Formula, Symmetry, System, Functional, Result
MoPtS₄ (molybdenum platinum sulfide), "P6̄m2, no. 187", "+1.6% uniaxial strain along [11-20], other dimensions held", PBE+D3(BJ), average distance from each atom to its closest neighbor 2.418 angstrom; shortest S nearest-neighbour distance 2.413 angstrom; maximum distance from S to its first-shell neighbors 2.434 angstrom
GeO, -, sheet, HSE06@PBE, calculated lowest direct band-gap energy E_dir 3.888 eV